Calculated properties

Compound & Space group & Functional & Remark & Transverse speed of sound in a polycrystal [km/s] & Elastic Debye temperature [K] \\
\hline
InGaB2N4 & I-42m & PBEsol & - & 4.845 & 766.6 \\
Y$_2$Se$_2$Te & #71 & PBEsol & - & 2.126 & 224.5 \\
Sr$_3$Ca$_3$GeO$_8$ & #12 & PBEsol & - & 3.819 & 510.3 \\
ordered Rb$_{0.5}$Na$_{0.5}$HI$_2$ & #23 & HSE06 & - & 0.896 & 89.24 \\
ordered Ba$_{0.5}$Sr$_{0.5}$PtGe$_3$ & #38 & HSE06 & - & 2.310 & 277.8 \\
Cu$_2$SiTe$_3$ & #36 & r2SCAN & - & 2.228 & 249.7 \\
Al$_7$As$_5$Sb$_2$ & #119 & PBEsol & - & 3.026 & 345.0 \\
MgBi4O8 & P-1 & PBEsol & - & 2.237 & 300.6 \\
Na$_3$In$_3$Se$_2$S$_4$ & #12 & PBEsol & - & 2.365 & 280.4 \\
Hg$_3$Zn$_3$SeS$_3$Te$_2$ & #8 & PET-OMat-S (machine-learned potential) & - & 1.718 & 190.7 \\
GaB$_3$AsBi$_3$ & #8 & PET-OMAD-S (machine-learned potential) & - & 2.332 & 280.7 \\
Zn4TaNbN6 & C2 & HISS & - & 3.115 & 451.0 \\
Al3GaP2As2 & Pmm2 & r2SCAN & - & 3.768 & 447.3 \\
RbVOBr$_2$Cl$_2$ & #5 & PET-OMat-S (machine-learned potential) & doubtful: it relaxed to a cell whose proportions differ from the given one's by over 8% & 1.051 & 107.8 \\
ZnLuGaSe$_2$STe & #1 & HISS & - & 1.429 & 157.8 \\
Sr$_4$Ir$_2$Pt$_2$CN$_3$ & #69 & PBEsol & - & 2.455 & 308.6 \\
SrO$_3$ & #41 & WC & - & 2.064 & 286.2 \\
Cs$_2$CaS$_2$ & #72 & PBEsol & - & 1.318 & 133.3 \\
NaHClBr & #8 & PBEsol & - & 1.153 & 131.8 \\
ordered Ag$_2$TiSTe$_{1.5}$Se$_{0.5}$ & #1 & r2SCAN & - & 1.319 & 147.8 \\
CaCd2C3N6 & C2/m & PET-OMAD-S (machine-learned potential) & - & 2.232 & 316.3 \\
Ca$_2$FeO$_3$ & #71 & PBEsol & - & 4.150 & 597.4 \\
Sc$_2$SbAsSe$_6$ & #6 & PET-OMat-S (machine-learned potential) & - & 1.675 & 187.2 \\
Ca$_4$Pt$_2$FeNiN$_2$ & #139 & MACE-MPA-0 (machine-learned potential) & - & 2.689 & 342.7 \\